First-principles data

HSE06 hybrid DFT run on ordered Sn0.5Ge0.5 (Cm, #8) finished: theoretical energy band gap = 0.00 eV